First-principles data

Within PBE0-D3(BJ)/SMD//B3LYP-D4, the aqueous oxidation of the Si-Si bond of Si(SiH3)F2-SiH3 (a cluster model of silicon) by H2O2 with H3O⁺ (stepwise oxidation mechanism, with 3 additional explicit waters, etchant as a preformed complex at 1 M) (remark: this method missed its lab check; in ωB97M-V/SMD it lies below a neighboring minimum, so is no barrier from that side) is found to have a ΔG at 25 °C from the separated reactants to the first transition state (Si–O bond formation with hydrogen transfer) of 45.0 kJ mol⁻¹.

Pca2_1 ZrO2:(Gd,Ti) with 12.5% Gd and 6.25% Ti on the cation sublattice and 3.12% charge-compensating V_O on the O sublattice (stress-free, single Zr26Gd4Ti2O62 special quasirandom structure, collective polarization reversal through the Pbcm intermediate with oxygen crossing the cation planes) was studied in HSE06 on r²SCAN+rVV10 geometries (remark: the polar phase is strongly distorted; 4f levels left out), where its calculated E_gap (at the transition state) equals 4.69 eV.

wurtzite AlN alloyed with Sr and Hf at 8.33% and 8.33% of the cation sites, respectively (no applied stress, one SQS realization with cell contents Al40Sr4Hf4N48, uniformly poled (one domain)) was studied in HSE06 (remark: not checked against measurements), where its stress-form piezoelectric constant (e33) equals 1.49 C/m2, its stress-form piezoelectric constant (e31) equals -0.58 C/m2, its stress-form piezoelectric constant (e15) equals -0.37 C/m2 and its e31,f equals -1.15 C/m2.

Within r2SCAN, heavily doped InGaZnO4 (R3m) in which 3.1×10²¹ niobium atoms per cm³ replace 25% of the indium atoms (crystal with Ga and Zn in separate layers, periodic array of neutral dopants, at the undoped r2SCAN lattice, site symmetry 3m, no spin-orbit coupling) (remark: not checked against measurements; another form is close in energy, and other methods may prefer it; dopant states pin the Fermi level, so the carrier count is an estimate) is found to have a mean energy of the minority-spin Nb d level in the conduction band (above the valence band edge) of 4.65 eV, a bottom of the minority-spin Nb d level in the conduction band (above the valence band edge) of 4.04 eV, a top of the minority-spin Nb d level in the conduction band (above the valence band edge) of 5.47 eV, an occupation of the minority-spin Nb d state in the CB of 0.0 % and a share on Nb of the minority-spin Nb d level in the conduction band of 60 %.